{"compound": "clean (110) surface of tungsten", "system": "reaction Hf(OtBu)4 → Hf(OtBu)3* + OtBu* (Hf(OtBu)4 = tetrakis(tert-butoxo)hafnium) at a full inhibitor layer of butanethiol (bound by BuSH → C4H9* + S* + ½ H2; 2.7 per nm²), less one molecule per cell,, supercell area 1.48 nm², p_gas = 10 Pa", "method": "transition-state theory on rev-vdW-DF2//r²SCAN+rVV10", "remark": "not checked against measurements; from a constrained structure, not a true saddle; the inhibitors move aside, over an unknown barrier; with estimated vibrations", "log10 of the surface reaction rate constant relative to the adsorbed state, k in s⁻¹, T = 250 °C": -2.2}
{"compound": "amorphous Al2O3 with 7.2 × 10¹⁴ F atoms/cm²", "system": "reaction SiMe3(NMe2) → SiMe3* + NMe2* (SiMe3(NMe2) = (dimethylamino)trimethylsilane), supercell area 1.11 nm², p_gas = 10 Pa", "method": "transition-state theory on HSE06-D3(BJ)//r²SCAN+rVV10", "remark": "r2SCAN+rVV10 missed its lab check on sticking probabilities; one patch of a glass that a learned potential made; the slab has a lower form; with estimated vibrations", "log10 of the surface reaction rate constant relative to the adsorbed state, k in s⁻¹, T = 250 °C": -7.4}
{"compound": "clean (110) surface of molybdenum", "system": "reaction Ru(tmm)(CO)3 → Ru(tmm)(CO)2* + CO* (Ru(tmm)(CO)3 = tricarbonyl(trimethylenemethane)ruthenium) at a full inhibitor layer of acetic acid (bound by AcOH → C2H3O* + O* + ½ H2; 3.9 per nm²), supercell area 1.54 nm², p_gas = 10 Pa", "method": "transition-state theory on optB88-vdW//r²SCAN+rVV10", "remark": "not checked against measurements; from a constrained structure, not a true saddle; with estimated vibrations", "log10 of the surface reaction rate constant relative to the adsorbed state, k in s⁻¹, T = 250 °C": 1.7}
{"compound": "amorphous Si3N4 with surface densities of 4.3 NH2 and 4.3 NH per nm²", "system": "reaction N-H* + HfCl4 → N-HfCl3* + HCl at a full inhibitor layer of HCOOH (bound by HCOOH + NH2* → CHO2* + NH3; 4.3 per nm²), less one molecule per cell,, supercell area 1.16 nm², p_gas = 10 Pa", "method": "transition-state theory on ωB97M-V//r²SCAN+rVV10", "remark": "not checked against measurements; its edge-sharing tetrahedra may be unusually reactive; one patch of a glass that a learned potential made; the slab has a lower form; with estimated vibrations", "log10 of the surface reaction rate constant relative to the adsorbed state, k in s⁻¹, T = 250 °C": -2.5}
{"compound": "amorphous SiO2 with 4.1 OH per nm²", "system": "reaction EtSH → SEt* + H* (by S-H scission, opening one of the surface's Si-O bonds; EtSH = ethanethiol), 1.45 nm² cell, gas at 10 Pa", "method": "transition-state theory on optB88-vdW//r²SCAN+rVV10", "remark": "r2SCAN+rVV10 missed its lab check on sticking probabilities; a lower path may exist; one patch of a glass that a learned potential made; the slab has a lower form; with estimated vibrations", "log10 of the surface reaction rate constant relative to the adsorbed state, k in s⁻¹, T = 250 °C": -6.4}
{"compound": "amorphous HfO2 surface with an OH density of 6.7 nm⁻²", "system": "reaction O-H* + Hf(MeCp)2Me2 → O-Hf(MeCp)Me2* + MeCpH (Hf(MeCp)2Me2 = dimethylbis(methylcyclopentadienyl)hafnium) at a full inhibitor layer of butanethiol (bound by BuSH + OH* → C4H9S* + H2O; 3.3 per nm²), supercell area 1.19 nm², p_gas = 10 Pa", "method": "transition-state theory on rev-vdW-DF2//r²SCAN+rVV10", "remark": "not checked against measurements; a higher saddle may lie on the way; a surface atom is drawn up, over an unknown barrier; an unconfirmed saddle; one patch of a glass that a learned potential made; with estimated vibrations", "log10 of the surface reaction rate constant relative to the adsorbed state, k in s⁻¹, T = 250 °C": -16.4}
{"compound": "Ru(0001)-(2×2)-O (0.25 ML, hcp sites)", "system": "reaction aniline → NHPh* + H* (by N-H scission, on the surface's metal atoms), supercell area 1.01 nm², p_gas = 10 Pa", "method": "transition-state theory on optB88-vdW//r²SCAN+rVV10", "remark": "r2SCAN+rVV10 missed its lab check on sticking probabilities; with estimated vibrations", "log10 of the surface reaction rate constant relative to the adsorbed state, k in s⁻¹, T = 250 °C": -0.3}
{"compound": "hydroxylated m-ZrO2(-111), bridging OH coverage 4.5 nm⁻²", "system": "reaction O-H* + Ru(dmbd)(CO)3 → O-Ru(CO)3(dmbd·H)* (Ru(dmbd)(CO)3 = tricarbonyl(2,3-dimethylbutadiene)ruthenium), supercell area 1.33 nm², p_gas = 10 Pa", "method": "transition-state theory on HSE06-D3(BJ)//r²SCAN+rVV10", "remark": "r2SCAN+rVV10 missed its lab check on sticking probabilities; a higher saddle may lie on the way; a lower path may exist; with estimated vibrations", "log10 of the surface reaction rate constant relative to the adsorbed state, k in s⁻¹, T = 250 °C": -3.8}
{"compound": "amorphous Ta2O5 surface with an OH density of 4.7 nm⁻²", "system": "reaction HfCp(OMe)3 → Hf(C5H5)(OMe)2* + OMe* (HfCp(OMe)3 = (cyclopentadienyl)trimethoxohafnium), supercell area 1.27 nm², p_gas = 10 Pa", "method": "transition-state theory on rev-vdW-DF2//r²SCAN+rVV10", "remark": "this method missed its lab check on sticking probabilities; crowded by its periodic images; includes a rearrangement of the surface; one patch of a glass that a learned potential made; the saddle may be that of another motion; the slab has a lower form; with estimated vibrations", "log10 of the surface reaction rate constant relative to the adsorbed state, k in s⁻¹, T = 250 °C": 9.9}
{"compound": "bare Cu(111)", "system": "reaction [C4H9S]* + Ru(dmbd)(CO)3 → [C4H9S]Ru(dmbd)(CO)2* + CO (Ru(dmbd)(CO)3 = tricarbonyl(2,3-dimethylbutadiene)ruthenium) at a full inhibitor layer of butanethiol (bound by BuSH → C4H9S* + ½ H2; 6.1 per nm²), 1.48 nm² cell, gas at 10 Pa", "method": "transition-state theory on optB88-vdW//r²SCAN+rVV10", "remark": "not checked against measurements; from a constrained structure, not a true saddle; with estimated vibrations", "log10 of the surface reaction rate constant relative to the adsorbed state, k in s⁻¹, T = 250 °C": -61.2}
{"compound": "amorphous WO3 slab with a surface OH density of 4.1 per nm², modeling the native oxide on tungsten", "system": "reaction O-[C5H13O2Si]* + Hf(NMe2)4 → O-Hf(NMe2)3* + [C5H13O2Si]NMe2 (Hf(NMe2)4 = tetrakis(dimethylamido)hafnium) at a full inhibitor layer of trimethoxy(propyl)silane (bound by Si(nPr)(OMe)3 + H* → SiC5H13O2* + CH4O; 2.0 per nm²), less one molecule per cell,, supercell area 1.46 nm², p_gas = 10 Pa", "method": "transition-state theory on rev-vdW-DF2//r²SCAN+rVV10", "remark": "not checked against measurements; from a constrained structure, not a true saddle; one patch of a glass that a learned potential made; with estimated vibrations", "log10 of the surface reaction rate constant relative to the adsorbed state, k in s⁻¹, T = 250 °C": -7.7}
{"compound": "clean (0001) surface of cobalt", "system": "reaction CoCp2 → Co(C5H5)* + C5H5* (CoCp2 = bis(cyclopentadienyl)cobalt) at a full inhibitor layer of aniline (bound by aniline → C6H6N* + ½ H2; 2.0 per nm²), supercell area 1.47 nm², p_gas = 10 Pa", "method": "transition-state theory on optB88-vdW//r²SCAN+rVV10", "remark": "not checked against measurements; a surface atom is drawn up, over an unknown barrier; an upper limit; from a constrained structure, not a true saddle; its electronic state is in doubt; the true top may be higher; with estimated vibrations", "log10 of the surface reaction rate constant relative to the adsorbed state, k in s⁻¹, T = 250 °C": -15.8}